P2PdS6 (Pmna) was studied in DFT (PBEsol), where its mean high-frequency relative permittivity equals 8.293 and its n_avg (long-wavelength limit, mean over directions) equals 2.880.

Al3GaO10Si2 (Pnn2) was studied in DFT (PBEsol), where its mean high-frequency relative permittivity equals 2.942 and its n_avg (long-wavelength limit, mean over directions) equals 1.715.

O2Sn (Pbca) was studied in DFT (PBEsol) (remark: doubtful), where its mean high-frequency relative permittivity equals 5.688 and its n_avg (long-wavelength limit, mean over directions) equals 2.385. Experimentally, O2Sn (P42/mnm) has a refractive index of 2 (at 589 nm). Experimentally, O2Sn (rutile, P42/mnm) has an electronic permittivity of 3.92 (low temperature).

Within DFT (PBEsol), ordered Cd0.5Hg0.5S (C2) (under biaxial strain of +2.4% in the (010) plane, other dimensions fixed) (remark: doubtful) is found to have a mean high-frequency relative permittivity of 9.066 and a n_avg (long-wavelength limit, mean over directions) of 3.011.

Within r2SCAN meta-GGA, rock-salt PbTe (Fm-3m) (+3.6% uniaxial strain along [111], other dimensions held) (remark: doubtful) is found to have a mean high-frequency relative permittivity of 21.67 and a n_avg (long-wavelength limit, mean over directions) of 4.655. Experiment gives unstrained PbTe (Fm-3m) an electronic permittivity of 33 (approximate value) and a refractive index of 5.66 (at 10000 nm, 300 K).

Na2CuPS4 (I-4) was studied in DFT-LDA, where its mean high-frequency relative permittivity equals 5.883, its n_avg (long-wavelength limit, mean over directions) equals 2.425 and its ne − no equals -0.097.

Within DFT (PBEsol), Ba2O5RbTa (Immm) (biaxially strained by +1.6% in the (010) plane) is found to have a mean high-frequency relative permittivity of 4.191, a n_avg (long-wavelength limit, mean over directions) of 2.047 and a lowest zone-center optical phonon frequency (negative if imaginary) of 34.99 cm-1.

Within r2SCAN meta-GGA, Cd3HgS3Se (R3m) (remark: doubtful) is found to have a mean high-frequency relative permittivity of 6.869 and a n_avg (long-wavelength limit, mean over directions) of 2.621.

ordered Rb0.75K0.25H (Pm-3m) was studied in r2SCAN meta-GGA, where its mean high-frequency relative permittivity equals 2.624, its n_avg (long-wavelength limit, mean over directions) equals 1.620 and its ne − no equals 0.000.

Within EV93, BaCdMoO6Sr (F-43m) is found to have a mean high-frequency relative permittivity of 4.810, a n_avg (long-wavelength limit, mean over directions) of 2.193 and a ne − no of 0.000.

ScRhZn4 (F-43m) (+2.4% uniaxial strain along [001], other dimensions held) was studied in r2SCAN meta-GGA (remark: doubtful), where its mean high-frequency relative permittivity equals 28.41 and its n_avg (long-wavelength limit, mean over directions) equals 5.330.

Within DFT (PBEsol), Zn5SSe4 (R3m) (-1.2% biaxial strain in the (11-20) plane) (remark: doubtful) is found to have a mean high-frequency relative permittivity of 7.136 and a n_avg (long-wavelength limit, mean over directions) of 2.671.

InLi2Se4Y (P2/m) was studied in r2SCAN+D3(BJ) (remark: doubtful), where its mean high-frequency relative permittivity equals 6.987 and its n_avg (long-wavelength limit, mean over directions) equals 2.643.

In2AlP2As (I-4m2) was studied in SG4 (remark: doubtful), where its mean high-frequency relative permittivity equals 11.32 and its n_avg (long-wavelength limit, mean over directions) equals 3.365.

AlBi2O6Sc (R3) (under biaxial strain of +1.5% in the (0001) plane, other dimensions fixed) was studied in N12, where its mean high-frequency relative permittivity equals 5.650, its n_avg (long-wavelength limit, mean over directions) equals 2.377 and its ne − no equals -0.078.

LaO4Rb2Y (P2/m) was studied in DFT-LDA, where its mean high-frequency relative permittivity equals 3.850 and its n_avg (long-wavelength limit, mean over directions) equals 1.962.